* Nd₂WO₆ (neodymium tungsten oxide) in P2/c, monoclinic: r²SCAN+U heat of formation -3.2 eV/atom; vs expt.: Nd2WO6 (C2/c): formation enthalpy = -2831 kJ/mol, or -3.26 eV/atom
* ferberite (FeO₄W) in P2/c, monoclinic: DFT-r2SCAN heat of formation -2.0 eV/atom; vs expt.: formation enthalpy = -276 kcal/mol (298 K)